amorphous In-Zn mixed oxide with a molar In-to-Zn ratio of 1:1, In atom (bonded to 4 O; 3.68 Å from the defect) at an O vacancy (charge +2; the missing O was bonded to 3 In and 1 Zn; nearest metals Zn at 1.8 Å, In at 2.5 Å, In at 2.7 Å, In at 2.7 Å and Zn at 3.0 Å) by r²SCAN (remark: not checked against measurements; a learned potential made the glass; includes a lasting rearrangement of the glass; without the cell's charged background, about 0.2 eV higher per unit of positive charge; with the core hole its sign may differ) -> ΔEB(In 1s, initial state) with respect to the pristine-film In average -0.20 eV, initial-state chemical shift of the In 1s XPS binding energy from the same atom's defect-free value -0.20 eV
amorphous In-Zn mixed oxide with a molar In-to-Zn ratio of 1:2, In atom (bonded to 5 O and 1 H; to 5 O without the defect; 1.89 Å from the defect) at interstitial H (charge -1; as H on metal; nearest metals Zn at 1.8 Å, In at 1.9 Å, In at 2.3 Å, Zn at 2.8 Å and Zn at 3.2 Å) by r²SCAN (remark: not checked against measurements; a learned potential made the glass; usually not the lowest form at this charge; includes a lasting rearrangement of the glass; without the cell's charged background, about 0.2 eV higher per unit of positive charge; with the core hole its sign may differ) -> ΔEB(In 1s, initial state) with respect to the pristine-film In average 0.06 eV, initial-state chemical shift of the In 1s XPS binding energy from the same atom's defect-free value -0.10 eV
amorphous In-Ga-Zn oxide (In:Ga:Zn = 2:1:1), In atom (bonded to 6 O; 3.20 Å from the defect) at interstitial H (charge +1; as a hydroxyl; nearest metals Ga at 2.3 Å, In at 2.6 Å, In at 2.8 Å, Ga at 3.1 Å and In at 3.2 Å) by r²SCAN (remark: not checked against measurements; a learned potential made the glass; includes a lasting rearrangement of the glass; without the cell's charged background, about 0.2 eV higher per unit of positive charge; with the core hole its sign may differ) -> ΔEB(In 1s, initial state) with respect to the pristine-film In average 0.50 eV, initial-state chemical shift of the In 1s XPS binding energy from the same atom's defect-free value -0.07 eV
amorphous In-Ga-Zn-O (In:Ga:Zn = 1:2:1), In atom (bonded to 6 O; 2.70 Å from the defect) at interstitial H (charge -1; as a hydroxyl; nearest metals Zn at 2.3 Å, Ga at 2.6 Å, In at 2.7 Å, In at 2.7 Å and In at 2.8 Å) by r²SCAN (remark: not checked against measurements; a learned potential made the glass; metals trap two of the electrons, and in HSE06 such forms are almost never as stable as charge +1; includes a lasting rearrangement of the glass; without the cell's charged background, about 0.2 eV higher per unit of positive charge; with the core hole its sign may differ) -> ΔEB(In 1s, initial state) with respect to the pristine-film In average -0.26 eV, initial-state chemical shift of the In 1s XPS binding energy from the same atom's defect-free value 0.02 eV
amorphous In-Ga-Zn oxide (In:Ga:Zn = 10:1:1), In atom (bonded to 5 O and 1 H; to 5 O without the defect; 2.08 Å from the defect) at interstitial H (charge -1; as H on metal; nearest metals Zn at 1.9 Å, Ga at 2.0 Å, In at 2.1 Å, In at 3.1 Å and In at 3.1 Å) by r²SCAN (remark: not checked against measurements; a learned potential made the glass; usually not the lowest form at this charge; without the cell's charged background, about 0.2 eV higher per unit of positive charge; with the core hole its sign may differ) -> ΔEB(In 1s, initial state) with respect to the pristine-film In average -0.14 eV, initial-state chemical shift of the In 1s XPS binding energy from the same atom's defect-free value -0.12 eV
amorphous InGaZnO₄, In atom (bonded to 5 O; to 6 O without the defect; 3.93 Å from the defect) at an O vacancy with one H 2.2 Å away (charge -1; as H on metal; the missing O was bonded to 1 In, 1 Ga and 1 Zn; the metals nearest to the vacant site are In at 1.6 Å, Ga at 1.7 Å, Zn at 2.5 Å, Zn at 2.7 Å and Ga at 3.7 Å) by r²SCAN (remark: not checked against measurements; a learned potential made the glass; metals trap two of the electrons, and in HSE06 such forms are almost never as stable as charge +1; without the cell's charged background, about 0.2 eV higher per unit of positive charge; with the core hole its sign may differ) -> ΔEB(In 1s, initial state) with respect to the pristine-film In average -0.09 eV, initial-state chemical shift of the In 1s XPS binding energy from the same atom's defect-free value -0.52 eV
amorphous In-Ga mixed oxide with a molar In-to-Ga ratio of 1:1, In atom (bonded to 6 O; 3.36 Å from the defect) at interstitial H (charge +1; as a hydroxyl; nearest metals In at 2.6 Å, In at 2.6 Å, In at 3.0 Å, In at 3.4 Å and In at 3.4 Å) by r²SCAN (remark: not checked against measurements; a learned potential made the glass; without the cell's charged background, about 0.2 eV higher per unit of positive charge; with the core hole its sign may differ) -> ΔEB(In 1s, initial state) with respect to the pristine-film In average 0.21 eV, initial-state chemical shift of the In 1s XPS binding energy from the same atom's defect-free value 0.00 eV
amorphous In2O3, In atom (bonded to 6 O; 3.56 Å from the defect) at an O vacancy (charge +2; the missing O was bonded to 3 In; nearest metals In at 2.3 Å, In at 2.3 Å, In at 2.6 Å, In at 3.0 Å and In at 3.5 Å) by r²SCAN (remark: not checked against measurements; a learned potential made the glass; includes a lasting rearrangement of the glass; without the cell's charged background, about 0.2 eV higher per unit of positive charge; with the core hole its sign may differ) -> ΔEB(In 1s, initial state) with respect to the pristine-film In average 0.14 eV, initial-state chemical shift of the In 1s XPS binding energy from the same atom's defect-free value 0.06 eV
amorphous In-Ga-Zn oxide (In:Ga:Zn = 4:1:1), In atom (bonded to 5 O and 1 H; to 6 O without the defect; 2.03 Å from the defect) at an O vacancy holding two H (charge +2; as one H on metal and a hydroxyl; the missing O was bonded to 4 In; nearest metals In at 2.1 Å, In at 2.3 Å, In at 2.5 Å, In at 2.6 Å and Ga at 3.3 Å) by r²SCAN (remark: not checked against measurements; a learned potential made the glass; without the cell's charged background, about 0.2 eV higher per unit of positive charge; with the core hole its sign may differ) -> ΔEB(In 1s, initial state) with respect to the pristine-film In average 0.58 eV, initial-state chemical shift of the In 1s XPS binding energy from the same atom's defect-free value 0.38 eV
amorphous In-Ga-Zn-O (In:Ga:Zn = 3:1:2), In atom (bonded to 5 O and 1 H; to 6 O without the defect; 2.07 Å from the defect) at an O vacancy holding one H (charge -1; as H on metal; the missing O was bonded to 1 In, 1 Ga and 2 Zn; nearest metals Ga at 2.0 Å, Zn at 2.1 Å, Zn at 2.1 Å, In at 2.5 Å and Ga at 3.3 Å) by r²SCAN (remark: not checked against measurements; a learned potential made the glass; it may ionize in a larger cell; metals trap two of the electrons, and in HSE06 such forms are almost never as stable as charge +1; without the cell's charged background, about 0.2 eV higher per unit of positive charge; with the core hole its sign may differ) -> ΔEB(In 1s, initial state) with respect to the pristine-film In average 0.14 eV, initial-state chemical shift of the In 1s XPS binding energy from the same atom's defect-free value -0.07 eV
amorphous In-Ga mixed oxide with a molar In-to-Ga ratio of 1:5, In atom (with a share of the trapped electrons; neighbours O at 2.11, 2.12 and 2.13 Å; nearest metal Ga at 2.62 Å; 5.15 Å from the defect) at an O vacancy holding one H (charge -1; as H on metal; the missing O was bonded to 3 Ga; nearest metals Ga at 1.8 Å, Ga at 1.8 Å, Ga at 2.6 Å, Ga at 3.4 Å and Ga at 3.5 Å) by r²SCAN (remark: not checked against measurements; a learned potential made the glass; metals trap two of the electrons, and in HSE06 such forms are almost never as stable as charge +1; includes a lasting rearrangement of the glass; without the cell's charged background, about 0.2 eV higher per unit of positive charge; with the core hole its sign may differ) -> ΔEB(In 1s, initial state) with respect to the pristine-film In average 0.23 eV, initial-state chemical shift of the In 1s XPS binding energy from the same atom's defect-free value -0.28 eV
amorphous In-Ga mixed oxide with a molar In-to-Ga ratio of 1:2, In atom (bonded to 5 O; 3.25 Å from the defect) at interstitial H (charge -1; as H on metal; nearest metals Ga at 1.7 Å, In at 1.9 Å, Ga at 3.1 Å, Ga at 3.2 Å and In at 3.2 Å) by r²SCAN (remark: not checked against measurements; a learned potential made the glass; usually not the lowest form at this charge; includes a lasting rearrangement of the glass; without the cell's charged background, about 0.2 eV higher per unit of positive charge; with the core hole its sign may differ) -> ΔEB(In 1s, initial state) with respect to the pristine-film In average 0.19 eV, initial-state chemical shift of the In 1s XPS binding energy from the same atom's defect-free value -0.03 eV
amorphous In-Ga-Zn-O (In:Ga:Zn = 2:1:3), In atom (bonded to 6 O; to 5 O without the defect; 3.15 Å from the defect) at interstitial H (charge -1; as H on metal; nearest metals Ga at 1.6 Å, Zn at 1.9 Å, Zn at 3.1 Å, In at 3.2 Å and In at 3.3 Å) by r²SCAN (remark: not checked against measurements; a learned potential made the glass; usually not the lowest form at this charge; includes a lasting rearrangement of the glass; without the cell's charged background, about 0.2 eV higher per unit of positive charge; with the core hole its sign may differ) -> ΔEB(In 1s, initial state) with respect to the pristine-film In average -0.32 eV, initial-state chemical shift of the In 1s XPS binding energy from the same atom's defect-free value -0.39 eV
amorphous In-Zn mixed oxide with a molar In-to-Zn ratio of 5:1, In atom (with a share of the trapped electrons; neighbours O at 2.06, 2.21, 2.22 and 2.24 Å; nearest metal In at 3.01 Å; 1.94 Å from the defect) at an O vacancy (charge 0; the missing O was bonded to 3 In; nearest metals In at 1.8 Å, In at 1.9 Å, In at 2.4 Å, Zn at 3.0 Å and In at 3.8 Å) by r²SCAN (remark: not checked against measurements; a learned potential made the glass; with the core hole its sign may differ) -> ΔEB(In 1s, initial state) with respect to the pristine-film In average 0.37 eV, initial-state chemical shift of the In 1s XPS binding energy from the same atom's defect-free value 0.38 eV
amorphous In-Ga-Zn-O (In:Ga:Zn = 4:2:3), In atom (bonded to 6 O; 3.86 Å from the defect) at an O vacancy holding one H (charge -1; as H on metal; the missing O was bonded to 1 In, 1 Ga and 1 Zn; nearest metals Ga at 1.8 Å, Zn at 2.5 Å, In at 2.6 Å, Zn at 3.0 Å and In at 3.5 Å) by r²SCAN (remark: not checked against measurements; a learned potential made the glass; it may ionize in a larger cell; metals trap two of the electrons, and in HSE06 such forms are almost never as stable as charge +1; without the cell's charged background, about 0.2 eV higher per unit of positive charge; with the core hole its sign may differ) -> ΔEB(In 1s, initial state) with respect to the pristine-film In average -0.20 eV, initial-state chemical shift of the In 1s XPS binding energy from the same atom's defect-free value 0.03 eV
amorphous In-Ga-Zn-O (In:Ga:Zn = 2:1:2), In atom (bonded to 4 O; to 5 O without the defect; 2.61 Å from the defect) at an O vacancy (charge +2; the missing O was bonded to 1 In, 1 Ga and 1 Zn; nearest metals Ga at 1.9 Å, Zn at 2.0 Å, In at 2.6 Å, Ga at 3.3 Å and Ga at 3.3 Å) by r²SCAN (remark: not checked against measurements; a learned potential made the glass; includes a lasting rearrangement of the glass; without the cell's charged background, about 0.2 eV higher per unit of positive charge; with the core hole its sign may differ) -> ΔEB(In 1s, initial state) with respect to the pristine-film In average 0.37 eV, initial-state chemical shift of the In 1s XPS binding energy from the same atom's defect-free value 0.40 eV
amorphous In-Ga-Zn-O (In:Ga:Zn = 1:1:2), In atom (with a share of the trapped electrons; neighbours O at 2.13, 2.18, 2.31, 2.39 and 2.46 Å; nearest metal Zn at 2.77 Å; 3.63 Å from the defect) at interstitial H (charge -1; as a hydroxyl; nearest metals Zn at 2.4 Å, Zn at 2.4 Å, Zn at 2.5 Å, Zn at 2.8 Å and In at 2.9 Å) by r²SCAN (remark: not checked against measurements; a learned potential made the glass; it may ionize in a larger cell; metals trap two of the electrons, and in HSE06 such forms are almost never as stable as charge +1; includes a lasting rearrangement of the glass; without the cell's charged background, about 0.2 eV higher per unit of positive charge; with the core hole its sign may differ) -> ΔEB(In 1s, initial state) with respect to the pristine-film In average -0.08 eV, initial-state chemical shift of the In 1s XPS binding energy from the same atom's defect-free value 0.20 eV
amorphous In-Ga oxide (In:Ga = 3:1), In atom (bonded to 5 O; to 6 O without the defect; 2.61 Å from the defect) at an O vacancy (charge +2; the missing O was bonded to 4 In; nearest metals In at 2.1 Å, In at 2.2 Å, In at 2.4 Å, In at 2.6 Å and In at 3.5 Å) by r²SCAN (remark: not checked against measurements; a learned potential made the glass; the structure isn't a minimum in HSE06; without the cell's charged background, about 0.2 eV higher per unit of positive charge; with the core hole its sign may differ) -> ΔEB(In 1s, initial state) with respect to the pristine-film In average 0.63 eV, initial-state chemical shift of the In 1s XPS binding energy from the same atom's defect-free value 0.24 eV
amorphous In-Ga-Zn-O (In:Ga:Zn = 3:2:1), In atom (bonded to 5 O; 3.66 Å from the defect) at interstitial H (charge -1; as a hydroxyl; nearest metals Ga at 2.6 Å, In at 2.7 Å, In at 2.8 Å, In at 3.0 Å and In at 3.4 Å) by r²SCAN (remark: not checked against measurements; a learned potential made the glass; it may ionize in a larger cell; metals trap two of the electrons, and in HSE06 such forms are almost never as stable as charge +1; without the cell's charged background, about 0.2 eV higher per unit of positive charge; with the core hole its sign may differ) -> ΔEB(In 1s, initial state) with respect to the pristine-film In average 0.04 eV, initial-state chemical shift of the In 1s XPS binding energy from the same atom's defect-free value -0.14 eV
amorphous In-Zn mixed oxide with a molar In-to-Zn ratio of 1:5, In atom (bonded to 5 O; to 6 O without the defect; 2.56 Å from the defect) at an O vacancy holding one H (charge -1; as H on metal; the missing O was bonded to 2 In and 1 Zn; nearest metals In at 1.7 Å, Zn at 1.8 Å, In at 2.6 Å, Zn at 2.8 Å and In at 3.0 Å) by r²SCAN (remark: not checked against measurements; a learned potential made the glass; it may ionize in a larger cell; metals trap two of the electrons, and in HSE06 such forms are almost never as stable as charge +1; without the cell's charged background, about 0.2 eV higher per unit of positive charge; with the core hole its sign may differ) -> ΔEB(In 1s, initial state) with respect to the pristine-film In average -0.20 eV, initial-state chemical shift of the In 1s XPS binding energy from the same atom's defect-free value 0.20 eV
amorphous In-Ga mixed oxide with a molar In-to-Ga ratio of 2:1, In atom (bonded to 7 O; to 6 O without the defect; 2.71 Å from the defect) at an O vacancy holding two H (charge +2; as one H on metal and a hydroxyl; the missing O was bonded to 2 In and 2 Ga; nearest metals Ga at 1.9 Å, In at 2.2 Å, In at 2.3 Å, Ga at 3.3 Å and Ga at 3.5 Å) by r²SCAN (remark: not checked against measurements; a learned potential made the glass; without the cell's charged background, about 0.2 eV higher per unit of positive charge; with the core hole its sign may differ) -> ΔEB(In 1s, initial state) with respect to the pristine-film In average 0.23 eV, initial-state chemical shift of the In 1s XPS binding energy from the same atom's defect-free value 0.23 eV